Calculated properties

DFT-r2SCAN run on HoOsB₄ (Pbam) finished: mean Bader charge (Ho) = 1.73 e, mean Bader charge (Os) = -0.07 e, mean Bader charge (B) = -0.41 e